DFT results

SevenNet-l3i5 (machine-learned potential) gives Ba$_2$CaPbZr$_4$O$_{12}$ (I4/mmm) (remark: doubtful: the cell and its end members may not have kept one structure) a ΔE$_{mix}$ vs. P4/mmm BaPbZr$_2$O$_6$ and P4/mmm BaCaZr$_2$O$_6$ of 1.135 meV per atom.
HSE06@PBE predicts that InGaAl2P4(010) surface (Cm) (7.9 Å thick) has an IP of 6.00 eV.